Simulation summary

We ran HSE06 on Cl4CuGa [P-43n] and found that its net magnetization is 0.00 μB per atom. When Se2Ta [P-62c] is calculated with r2SCAN+rVV10 (remark: the magnetic order is undecided), the net magnetization is 0.24 μB per atom. We ran r2SCAN+rVV10 on C3Y2 [I-43d] and found that its net magnetization is 0.00 μB per atom. We ran r2SCAN on B4C [Cm] and found that its net magnetization is 0.00 μB per atom. When Bi5Br4I4O8Y3 [Cmm2] is calculated with r2SCAN+rVV10, the net magnetization is 0.00 μB per atom. We ran PBEsol on B3Bi2GaHf3 [P321] and found that its net magnetization is 0.00 μB per atom. When ZrTaSi4 [F222] is calculated with r2SCAN, the net magnetization is 0.00 μB per atom. We ran r2SCAN on LiMn2Si2Te6 [R3] and found that its net magnetization is 0.00 μB per atom. We ran r2SCAN on TlLa3O6 [Ia-3] and found that its net magnetization is 0.00 μB per atom. When Ca3MnN3 [P63/m] is calculated with r2SCAN, the net magnetization is 0.00 μB per atom. When B32CsN8O8Ti28 [R-3m] is calculated with r2SCAN+rVV10, the net magnetization is 0.00 μB per atom. We ran HSEsol on B2O6SiZn [R-3] and found that its net magnetization is 0.00 μB per atom. When Ga3Ge4Ir2Pt2 [R-3m] is calculated with r2SCAN, the net magnetization is 0.00 μB per atom. We ran PBEsol on Be5Cu15Mg13 [P3m1] and found that its net magnetization is 0.00 μB per atom. When CdI4Pb [Pnma] is calculated with r2SCAN+rVV10, the net magnetization is 0.00 μB per atom. We ran r2SCAN+rVV10 on sylvanite (AgAuTe4) and found that its net magnetization is 0.00 μB per atom.